crystal & symmetry & functional & remark & E_f [eV/atom] & expt. \\
\hline
RuCoAl2 & I41/amd & MACE-MPA-0 (machine-learned potential) & - & -0.63 & - \\
CsLiClBr & R3m & DFT (PBE) & - & -1.71 & - \\
Ga7Sb2As5 & R3m & DFT (LDA) & - & -0.24 & - \\
TiSiO4 & P321 & DFT (LDA) & doubtful: it includes the strain energy of another functional's geometry & -3.17 & - \\
anatase-type ZrO2 & - & DFT (PBE) & doubtful: it includes the strain energy of another functional's geometry & -3.45 & ZrO2 (monoclinic, P21/c): formation enthalpy = -263.1 kcal/mol, or -3.803 eV/atom (298 K) \\
lanthanum ruthenium aluminum oxide (La2RuAlO6) & Fm-3m & DFT (LDA) & - & -3.02 & - \\
ZrSi5C2Ge4 & Cm & DFT (r2SCAN) & - & 0.10 & - \\
platinum palladium silicide (PtPdSi2) & Pmn21 & MACE-MPA-0 (machine-learned potential) & - & -0.63 & - \\